Task: estimate the HISS result for a V_N carrying 2 extra F atoms near the Al$_2$O$_3$/Al$_{0.25}$Ga$_{0.75}$N(0001) heterointerface (1.5 Å into the Al$_{0.25}$Ga$_{0.75}$N from its (0001) gallium-face interface with Al$_2$O$_3$ (interface 1)) (remark: one site in one model; includes a wider rearrangement of the stack; not checked against measurements).
Answer: binding energy (positive if bound) relative to 2 free F atoms (charge 0 before and after) 9.49 eV

Q: What does HISS give for an O vacancy with added 2 F near the interface of Al2O3 on In0.5Ga0.5As(110) (0.3 Å into the amorphous Al2O3 from interface 1, the upper (110) face of In0.5Ga0.5As against Al2O3) (remark: one site in one model; includes a wider rearrangement of the stack; not checked against measurements)?
A: The binding energy (positive if bound) relative to 2 free F atoms (charge 0 before and after) is 9.68 eV, the binding energy (positive if bound) relative to 2 free F atoms (Fermi level at mid-gap of In0.5Ga0.5As) is 9.68 eV and the binding energy (positive if bound) relative to 2 free F atoms (Fermi level at the CBM of In0.5Ga0.5As) is 9.68 eV.

Task: estimate the r2SCAN result for an O vacancy with added 2 F near the interface of SiO2 on the polar faces of 4H-SiC (model 3) (0.8 Å into a-SiO$_2$ from interface 1, SiO$_2$/4H-SiC(0001) (Si face)) (remark: one site in one model; not checked against measurements).
Answer: binding energy (positive if bound) relative to 2 free F atoms (charge 0 before and after) 10.37 eV, binding energy (positive if bound) relative to 2 free F atoms (Fermi level at the VBM of 4H-SiC) 10.37 eV, binding energy (positive if bound) relative to 2 free F atoms (Fermi level at mid-gap of 4H-SiC) 10.37 eV and binding energy (positive if bound) relative to 2 free F atoms (Fermi level at the CBM of 4H-SiC) 10.37 eV